Simulation summary

When Ni_Si in beta-silicon carbide (3C polytype, charge 0, spin 1, about Cs symmetry, nucleus: Si with 4 C at 1.88 to 1.90 Å, 3.09 Å from the atom with the most spin) is calculated with HSE06 (remark: the isotropic part lacks core polarization), the smallest-magnitude principal value of the ²⁹Si hyperfine tensor is -7.09 MHz, the ²⁹Si A-tensor principal component of second-largest magnitude is -7.73 MHz and the silicon-29 hyperfine interaction along the principal axis of strongest coupling is -8.28 MHz. We ran r²SCAN+rVV10//rev-vdW-DF2 on the reaction Ir(EtCp)(chd)* → Ir(cyclo[C(CHCH3)CHCHCHCH])(chd)* + H* on Ir(211) precovered with 1.6 (EtCp) per nm² (1.82 nm² cell, chd: 1,3-cyclohexadiene) (remark: the same calculation in rev-vdW-DF2 missed its lab check on clean surfaces' barriers; an adsorbate's ring lies on the surface, and has nearly left its metal) and found that its Ea from the adsorbed reactant is 0.85 eV. We ran PBEsol ΔSCF on r²SCAN+rVV10 geometries on a Cl atom (bonded to B; one of 3 alike) of intact adsorbed BCl3 on amorphous Si2N2O terminated with 1.7 NH2, 3.4 OH and 3.4 NH per nm² (adsorption density 0.85 nm⁻²) (remark: not checked against measurements; one small patch, and a learned potential made the glass; the surface is metastable, as it has a lower form; a bond of the surface opens) and found that its Cl 2p3/2 core-level shift (CLS) from the line of Cl bound to B in gas-phase BCl3 is -3.55 eV. When H interstitial near the Al2O3–Si(001) interface (0.0 Å into the amorphous Al2O3 from interface 2, the lower (001) face of Si against Al2O3, bonded to 1 Si at charge +1, bonded to 1 Si at charge -1, Fermi level at the VBM of Si, against H2 molecules) is calculated with r²SCAN (remark: one site in one model; not checked against measurements), the defect formation energy in charge state +1 is 0.50 eV and the defect formation energy in charge state -1 is 0.47 eV.